Calculated properties

| Formula | Space group | Case | Method | Remark | Result |
|---|---|---|---|---|---|
| tetragonal Hf3GeO8 | #121 | Hf-site Nb (Nb_Hf), Wyckoff 4d, x = 0, y = 0.5, z = 0.25 | r2SCAN with HSE06 band edges | further charges may be stable | classical barrier for nonradiative hole capture in charge state 0 2.67 eV |
| orthorhombic CdCu2GeTe2Se2 | #42 | - | r2SCAN+rVV10 | - | rms displacement of Se along the a axis at 298 K 0.107 angstrom; r.m.s. amplitude of vibration of selenium parallel to the b axis at 298 K 0.111 angstrom; root mean square atomic displacement (Se, ∥ c, 298 K) 0.110 angstrom |
| tetragonal GaAuAg6 | #123 | recoil-free γ-ray resonance absorption by gold-197 | r2SCAN | - | quadrupole splitting (QS) at the Au site 0.09 mm/s; zz component of the Au electric-field-gradient tensor in its principal axis system 0.81 ×10²¹ V/m²; Au-site field-gradient asymmetry parameter 0.00 |
| hexagonal PbSe | #186 | - | r2SCAN+rVV10 | - | density of states at the Fermi level with spin-orbit coupling 0.009 per eV per atom |
| rhombohedral ScYO2 | #166 | - | r2SCAN | - | visible light transmittance of a 10 nm film 59 % |
| monoclinic Ir2Mg2Si3 | #12 | - | r2SCAN | - | zz component of the Ir electric-field-gradient tensor in its principal axis system -10.6 ×10²¹ V/m²; Ir-site field-gradient asymmetry parameter 0.62 |
| Sc6OsO12 | R-3 | - | r2SCAN | - | zz component of the Os electric-field-gradient tensor in its principal axis system 16.8 ×10²¹ V/m²; Os-site field-gradient asymmetry parameter 0.93 |
| orthorhombic Al5Pt4La2 | #69 | - | r2SCAN | - | zz component of the Pt electric-field-gradient tensor in its principal axis system -11.7 ×10²¹ V/m²; Pt-site field-gradient asymmetry parameter 0.73 |
| tetragonal Au5Ag4 | #139 | - | r2SCAN | - | Ag-site field-gradient asymmetry parameter 0.19 |
| Y4Cu3Al | Pmm2 | - | r2SCAN | - | cell volume per atom 22 Å3/atom |
| trigonal La2SrC | #164 | - | r2SCAN | - | ρλ product along the least favorable axis 32.2 ×10⁻¹⁶ Ω m² |
| orthorhombic Fe3Mo2B2 | #65 | - | r2SCAN with spin–orbit coupling | - | orbital moment μL of Mo for spins parallel to the a axis 0.005 Bohr magnetons |